First-principles data

## InAg₂BaSe₄ (I4̄2m), neutral Va_{In}, 32-atom simulation cell, with respect to the elemental phases
HSE results
remark: doubtful: it includes the strain energy of another functional's geometry
defect formation energy: 4.69 eV

## Cu₃K₂CsSb₂ (R3̄m), neutral K_{Cs}, 32-atom simulation cell, with respect to the elemental phases
GGA-PBEsol results
defect formation energy: 0.16 eV

## IrLa₆O₁₂ (R3̄), neutral Va_{La}, 38-atom simulation cell, with respect to the elemental phases
r²SCAN results
defect formation energy: 13.07 eV

## Mn₃Ge (I4/mmm), neutral Mn_{Ge}, 32-atom supercell, Mn-rich conditions
BLYP results
remark: doubtful: it includes the strain energy of another functional's geometry
defect formation energy: -0.01 eV

## Ba3Pd2Ag7 (C2/m), neutral Pd vacancy, 36-atom cell, from the pure elements
HSE results
remark: doubtful: it includes the strain energy of another functional's geometry
defect formation energy: 0.94 eV

## Al₃Ga₂In₂Sb₇ (P1), neutral Va_{In} (site 1 of 2), 28-atom simulation cell, with respect to the elemental phases
r2SCAN+D3(BJ)-ATM results
remark: doubtful: it includes the strain energy of another functional's geometry
defect formation energy: 2.97 eV

## AlGaZr₄ (P4/mcc), neutral Va_{Ga}, 24-atom simulation cell, with respect to the elemental phases
MACE-MPA-0 (machine-learned potential) results
defect formation energy: 2.63 eV

## Zn₅Hg₃S₆Se₂ (P3m1), neutral Va_{Zn} (site 4 of 5), 48-atom simulation cell, with respect to the elemental phases
GGA-PBEsol results
defect formation energy: 2.82 eV